Simulation summary

HSE06 hybrid DFT gives SrTiO<sub>3</sub>(10-11) surface in R-3, no. 148 (8.9 Å thick) a computed band gap of 4.62 eV. As measured, bulk SrTiO3 (perovskite) has a band gap of 3.2 eV (approximate value).
PBE0 gives V<sub>Zn</sub> (q = 0) (site 2 of 3) in MgZn<sub>6</sub>O<sub>7</sub> in Imm2, no. 44 (periodic cell with 28 atoms) (remark: doubtful: the moment doesn't fit the electron count, so bands are partly filled on this k-mesh) a computed largest energy gap near the Fermi level of 1.404 eV, a computed E<sub>LUMO</sub> − E<sub>HOMO</sub> of 0.000 eV, a net spin magnetization integrated over the cell of 1.5 Bohr magnetons and a maximum site-projected spin moment of 0.406 Bohr magnetons.
HISS+SOC gives La<sub>2</sub>Fe<sub>2</sub>Al<sub>2</sub>C(010) surface in C2/m, no. 12 (10.5 Å thick) a density of states within about 0.2 eV of the Fermi energy of 0.419 states/eV per atom.
TPSS gives Sr substituting for Cs in Cs2NaInH6 in Fm-3m (1 in 8) (remark: doubtful) a net spin magnetization integrated over the cell of 0.001 Bohr magnetons and a maximum site-projected spin moment of 0.000 Bohr magnetons.
HSE06+BSE gives Ca<sub>2</sub>SnSe<sub>4</sub>(010) surface in Pbam, no. 55 (5.8 Å thick) an electron–hole binding energy of the lowest direct excitonic state of 1.050 eV and a lowest dipole-allowed exciton energy of 0.889 eV.
DFT (PBEsol) predicts that UAl<sub>2</sub> in Fd-3m, no. 227 has a density of states within about 0.4 eV of the Fermi energy of 1.806 states/eV per atom, a spin polarization around the Fermi energy of 41.55 % and a maximum site-projected spin moment of 1.948 Bohr magnetons.
vdW-DF gives V<sub>Sc</sub> (q = 0) (next to 1 Ni, 6 Sc and 7 Zn) in Sc<sub>6</sub>NiZn<sub>5</sub> in Cmmm, no. 65 (relative to the pure elements, supercell of 36 atoms) (remark: doubtful: it includes the strain energy of another functional's geometry) a formation energy E<sub>f</sub> of 1.64 eV.
HSE06 hybrid DFT gives Au<sub>4</sub>Ag<sub>2</sub>Cd<sub>3</sub> in C2/m, no. 12 an atomic volume of 18.8 Å^3/atom.